Simulation summary

Calculations on TiNbZrS3Se3 in R3 with vdW-DF-C09 yield a DOS near EF (about ±0.2 eV) of 0.493 states/eV per atom.

Calculations on tetragonal Hf2Ni2Au in P4/mbm (-2% biaxial strain in the (100) plane) with r2SCAN meta-GGA yield a DOS near EF (about ±0.2 eV) of 0.476 states/eV per atom and an avg. in-plane stress (+ = tension) of -6.216 GPa.

Calculations on hexagonal Cu6Ga2BiSb in P-6m2 with BLYP (remark: doubtful) yield a DOS near EF (about ±0.2 eV) of 0.414 states/eV per atom.

Calculations on tetragonal SrPtCuGa2 in P4/nmm (+1.5% biaxial strain in the (001) plane) with optB88-vdW (remark: doubtful) yield a DOS near EF (about ±0.2 eV) of 0.486 states/eV per atom.

With DFT (PBEsol), we obtain for U2NiAgSn2 in P-6m2 a DOS near EF (about ±0.2 eV) of 1.506 states/eV per atom, a spin polarization P close to the Fermi level of 41.89 % and a largest atomic spin magnetic moment of 1.861 μ_B.

Calculations on Al3Ag2Cu2 in I4mm (on the lattice of Co3Ag2Cu2) with r2SCAN meta-GGA yield a DOS near EF (about ±0.2 eV) of 0.247 states/eV per atom.

Calculations on orthorhombic YCu in Cmcm with optB88-vdW yield a DOS near EF (about ±0.2 eV) of 0.851 states/eV per atom and a mean carrier speed at the Fermi energy of 3.165 10⁵ m/s.

With HSE06 hybrid DFT, we obtain for TaAsTe in P4/nmm a DOS near EF (about ±0.2 eV) of 0.428 states/eV per atom.

Calculations on tetragonal BaPdSiGe2 in I4mm (+1.5% biaxial strain in the (001) plane) with r2SCAN meta-GGA yield a DOS near EF (about ±0.2 eV) of 0.379 states/eV per atom, an energy relative to the unstrained structure of 3.862 meV atom⁻¹ and an avg. in-plane stress (+ = tension) of 2.020 GPa.

With DFT (PBEsol), we obtain for hexagonal CaGa2 in P6/mmm a DOS near EF (about ±0.2 eV) of 0.434 states/eV per atom and a mean carrier speed at the Fermi energy of 7.127 10⁵ m/s.

Calculations on La2PdNiBi2 in P-6m2 with HSE06 hybrid DFT yield a DOS near EF (about ±0.2 eV) of 0.383 states/eV per atom, a Voigt–Reuss–Hill shear modulus of 29.59 GPa, an isotropic Young's modulus in the Voigt–Reuss–Hill (VRH) scheme of 78.71 GPa, an elastic stiffness c11 of 135.3 GPa, an elastic stiffness c12 of 93.61 GPa and an elastic stiffness c13 of 42.99 GPa.

With BLYP, we obtain for orthorhombic Y2Cu2Ge in Cmmm a DOS near EF (about ±0.2 eV) of 0.672 states/eV per atom.

Calculations on monoclinic Co3Pt3Cu in Cm with optB88-vdW yield a DOS near EF (about ±0.2 eV) of 1.033 states/eV per atom, a spin polarization P close to the Fermi level of -63.76 % and a largest atomic spin magnetic moment of 1.818 μ_B.

Calculations on monoclinic MnCrB8 in P2/m with r2SCAN meta-GGA yield a DOS near EF (about ±0.2 eV) of 0.099 states/eV per atom, a spin polarization P close to the Fermi level of 14.44 %, a Voigt–Reuss–Hill shear modulus of 272.0 GPa, an isotropic Young's modulus in the Voigt–Reuss–Hill (VRH) scheme of 616.8 GPa, a largest atomic spin magnetic moment of 0.761 μ_B and a Poisson's ratio (Voigt–Reuss–Hill average) of 0.134.

With DFT-LDA, we obtain for TiVB6 in Cm a DOS near EF (about ±0.2 eV) of 0.228 states/eV per atom.

Calculations on tetragonal ZrNiGe4 in P4/mmm (+2% biaxial strain in the (001) plane) with MS2 yield a DOS near EF (about ±0.2 eV) of 0.426 states/eV per atom.